DFT results

Cr₄O₅ (chromium oxide) [Cmcm, orthorhombic] was studied in PBE (remark: doubtful: the average over energy may be far from the value at the Fermi level itself, and can even change the other way), where its DOS near E_F (about ±0.4 eV) equals 0.339 states/eV per atom and its spin polarisation near the Fermi level equals 41.06 %.
Within PBEsol, SrBaHfSnO6 [P4/mmm] is found to have a heat of formation of -2.9 eV/atom.
SnGeO₂ [P4/nmm, tetragonal] (+1.5% biaxial strain in the (001) plane) was studied in r2SCAN+rVV10 (remark: without LO-TO splitting), where its maximum zone-center phonon frequency (no LO-TO splitting) equals 541 cm⁻¹.
GeSe (germanium selenide) [P6₃/mmc, hexagonal] was studied in SCAN (remark: doubtful: it includes the strain energy of another functional's geometry), where its heat of formation equals -0.1 eV/atom. Experimentally, GeSe (Pnma) has a formation enthalpy of -50.3 kJ/mol (298.15 K).
Within PBEsol, SrFe₂SnO₆ (strontium iron tin oxide) [P4/mmm, tetragonal] (at 1.5 GPa) is found to have a DOS near E_F (about ±0.2 eV) of 0.310 states/eV per atom, a spin polarisation near the Fermi level of 1.16 % and a largest atomic spin magnetic moment of 2.619 Bohr magnetons.
TiNiGe [Pnma] (+2.4% biaxial strain in the (010) plane, other dimensions held) was studied in PET-OMAD-S (machine-learned potential), where its strain energy per atom equals 16.43 meV/atom and its mean in-plane normal stress in the tension-positive convention equals 7.736 GPa.
Ho₄CrAs₉ (holmium chromium arsenide) [C2/m, monoclinic] was studied in PBE, where its cell volume per atom equals 21 Å^3/atom.
Within PBEsol, Re₂Al intermetallic [I4/mmm, tetragonal] (remark: without LO-TO splitting) is found to have a maximum zone-center phonon frequency (no LO-TO splitting) of 349 cm⁻¹.
Ba₂TiRuO₆ (barium titanium ruthenium oxide) [Fm-3m, cubic] was studied in SevenNet-l3i5 (machine-learned potential) (remark: without LO-TO splitting), where its maximum zone-center phonon frequency (no LO-TO splitting) equals 672 cm⁻¹.
Within SevenNet-0 (machine-learned potential), wurtzite aluminum nitride (+3% biaxial strain in the (0001) plane) is found to have a strain energy per atom of 23.03 meV/atom and a mean in-plane normal stress in the tension-positive convention of 11.06 GPa.
ScLuO₃ (scandium lutetium oxide) [P3m1, trigonal] (+2.4% biaxial strain in the (0001) plane, other dimensions held) was studied in LDA, where its strain energy per atom equals 18.01 meV/atom and its mean in-plane normal stress in the tension-positive convention equals 10.14 GPa.
anti-CdCl2-type Cs2O [R-3m] (-2.25% biaxial strain in the (0001) plane) was studied in RPBE (remark: doubtful: it relaxed to a cell whose proportions differ from the given one's by over 8%), where its min. optical phonon freq. at Γ (imag. as negative) equals 42.78 cm⁻¹.
PtMnO₄ (platinum manganese oxide) [Cmmm, orthorhombic] was studied in rVV10, where its magnetization M equals 0.5 μ_B/atom.
MgZn₅O₆ (magnesium zinc oxide) [Cm, monoclinic] (-2.4% uniaxial strain along [100]) was studied in LDA, where its theoretical band gap equals 1.0 eV.
Within PBE+D3(BJ), ZnSiN₂ (zinc silicon nitride) [P-6m2, hexagonal] is found to have a DOS near E_F (about ±0.2 eV) of 0.271 states/eV per atom and a ⟨v_F⟩ of 5.059 10⁵ m/s.
BiTe₂ (bismuth telluride) [C2/m, monoclinic] was studied in HSE06@PBE, where its theoretical minimum direct band gap equals 0.707 eV.